Calculated properties

* Ba3Mg2Zn4 (C2/m): r2SCAN unscreened plasma energy of free electrons 3.03 eV, least unscreened plasma energy over polarisations 1.72 eV, lowest plasmon 9.11 eV, plasmonic quality −ε1/ε2 at 633 nm 0.78, sunlight absorbed by an opaque piece 37 %, daylight through a 10 nm film 45 %
* Ca<sub>2</sub>RhY (Amm2): r2SCAN+rVV10 absorption of a small sphere in water (400 to 700 nm) 31 μm²/μm³, absorption of a small sphere in water (700 to 1350 nm) 6.7 μm²/μm³
* TcRu3 (P63/mmc): r2SCAN quadrupole coupling size (Ru) 25.0 MHz, highest NQR line (Ru) 7.46 MHz
* CaZrIr (P4/nmm): r2SCAN mean Bader basin volume (Ca) 16.5 Å³, mean Bader basin volume (Zr) 15.9 Å³, mean Bader basin volume (Ir) 41.7 Å³
* Fe<sub>3</sub>GeMg<sub>2</sub> (P6<sub>3</sub>/mmc): r2SCAN states at the Fermi level 0.49 per eV per atom
* AlAsMgO<sub>5</sub> (C2/c): r2SCAN shifted to the HSE06 gap refractive index at long wavelengths 1.71, electronic permittivity 2.92, refractive index at 589 nm 1.73, birefringence at long wavelengths 0.056, birefringence at 589 nm 0.057, Abbe number 53
* Mg3Ni2CuIn3 (P-62m): r2SCAN colour CIELAB (L*) 81, colour CIELAB (a*) 0.00, colour CIELAB (b*) -3, colour CIELAB (C*) 3
* Ba3Y2WO9 (P-3m1): r2SCAN electron density of states mass 1.8 m_e, effective density of conduction states at 300 K 6.2e+19 per cm³, distance to the next conduction band 0.10 eV, hole mass 2.1 m_e, hole density of states mass 2.4 m_e, effective density of valence states at 300 K 9.2e+19 per cm³
* TaZnGa2 (P4/mmm): r2SCAN interband ε2 (3 eV) 14, interband ε2 (5 eV) 15
* Sc3Fe (Immm): r2SCAN calculated band gap 0.00 eV
* La2AgAu4Ge3 (P-4m2): r2SCAN electrons per atom (filled shells, Au 5d) 9.6, band centre from the Fermi level (filled shells, Au 5d) -5.20 eV, electrons per atom (filled shells, Ge 4s) 1.5, band centre from the Fermi level (filled shells, Ge 4s) -8.85 eV, electrons per atom (filled shells, Ge 4p) 3.1, band centre from the Fermi level (filled shells, Ge 4p) -3.34 eV
* Al<sub>2</sub>MgSr<sub>2</sub> (Immm): r2SCAN unscreened plasma energy of free electrons 3.89 eV, least unscreened plasma energy over polarisations 2.32 eV, lowest plasmon 10.17 eV, plasmonic quality −ε1/ε2 at 633 nm 0.70, sunlight absorbed by an opaque piece 37 %, daylight through a 10 nm film 42 %
* Al<sub>4</sub>CaIr<sub>2</sub>Rh (R-3m): r2SCAN mean interband ε2 from 800 to 2500 nm 26
* La2Zn3Ga (Fmmm): r2SCAN electrons per atom (filled shells, Ga 4s) 1.3, band centre from the Fermi level (filled shells, Ga 4s) -6.07 eV, electrons per atom (filled shells, Ga 4p) 2.9, band centre from the Fermi level (filled shells, Ga 4p) -1.58 eV
* B<sub>2</sub>BiCa<sub>2</sub>Rh<sub>5</sub> (P4/mbm): r2SCAN mean interband ε2 from 800 to 2500 nm 32
* Li2TlCeBr6 (R3): r2SCAN+U shifted to the HSE06 gap onset of direct absorption at 1 per μm 5.03 eV, calculated onset above band gap 0.65 eV, onset of direct absorption at 10 per μm 5.99 eV, direct absorption at 589 nm 0.00 per μm, efficiency of an ideal solar cell 0.5 μm thick by direct absorption 0.0 %